KNi2As2 (103) (I4/mmm, no. 139), spin-restricted by DFT-PBE (remark: perhaps lowered by a distortion) -> surface formation energy 0.45 J/m^2